First-principles data

PBE0-D3(BJ)/SMD//B3LYP-D4 with no outer waters and a literature proton hydration energy run on acid ionization of [Cr(C3H4N2)(H2O)5]³⁺ in water to H⁺ and the conjugate base [Cr(C3H4N2)(OH)(H2O)4]²⁺, ligand, in any protonation state: pyrazole (remark: the same calculation in ωB97M-V/SMD missed its lab check; the method's mean absolute error on like measurements is 4.1 log units) finished: pK_a at 25 °C = -3.0
r2SCAN-D4//ωB97X-D3(BJ) run on the gas-phase dissociative ionization e⁻ + Ga(allyl) → Ga⁺ + allyl + 2 e⁻ (remark: not checked against measurements) finished: thermochemical threshold E_th(0 K) = 8.35 eV
detailed balance with unit sticking on rev-vdW-DF2 run on Co(CH2CHCH2)(CO)3* on Co/Si-terminated CoSi(100) (remark: this method missed its lab check on binding energies; some starts fell apart, so it may be short-lived) finished: log10 of the thermal desorption rate constant k_des in s⁻¹ at 200 °C = -1.3, log10 of the thermal desorption rate constant k_des in s⁻¹ at 300 °C = 2.3, log10 of the thermal desorption rate constant k_des in s⁻¹ at 400 °C = 4.8
rev-vdW-DF2 run on bare Cu(111), ordered monolayer of the thiol C6HF5S (R-SH → RS* + ½ H2, R = pentafluorophenyl), 3.64 molecules per nm², 2 per cell (remark: this kind of calculation missed its lab check; without the metal adatoms that real thiolates bind; such tilts were far too large) finished: mean chain tilt from the substrate normal = 38 °
r2SCAN+rVV10//rev-vdW-DF2 run on the reaction Ru(chd)* → Ru* + chd* on Ru/Si-terminated CsCl-type RuSi(110), chd: 1,3-cyclohexadiene (remark: this method puts whole depositions too far uphill) finished: reaction energy with each species adsorbed separately = 0.96 eV
LAK on r2SCAN geometries run on amorphous In-Ga-Zn oxide (In:Ga:Zn = 1:3:6), Zn atom (neighbours O at 1.92, 1.93, 2.13 and 2.18 Å; nearest metal Zn at 2.86 Å; 2.14 Å from the defect) at an O vacancy (charge +1; the missing O was bonded to 1 Ga and 3 Zn; nearest metals Ga at 1.8 Å, Zn at 1.9 Å, Zn at 2.1 Å, Zn at 2.6 Å and Ga at 3.1 Å) (remark: not checked against measurements; a learned potential made the glass; the isotropic part lacks core polarization; this form is never the stable one in HSE06) finished: Fermi contact term a_iso for ⁶⁷Zn = 28.2 MHz, zinc-67 principal hyperfine parameter A of smallest magnitude = 26.1 MHz, principal ⁶⁷Zn hyperfine coupling constant of intermediate magnitude = 26.5 MHz, zinc-67 principal hyperfine parameter A of largest magnitude = 32.2 MHz
r2SCAN with spin–orbit coupling + Boltzmann transport with a constant relaxation time run on Lu4B3C4 (P-1), relaxed using the r2SCAN functional, a the shortest axis and c the longest (remark: the same calculation in r2SCAN missed its lab check on Hall coefficients for a constant mean free path; the mean Hall coefficient's sign depends on the scattering that is assumed; so anisotropic that a polycrystal's value can lie far from the mean) finished: ordinary ⟨R_H⟩ (295 K, B → 0, orientation average) = -0.594 ×10⁻¹⁰ m³/C
rev-vdW-DF2 run on elementary step Ta(CO)3* + * → Ta(CO)2* + CO* on Si-terminated TaSi2(10-12) (remark: this method puts whole depositions too far uphill) finished: reaction energy with each species adsorbed separately = 0.03 eV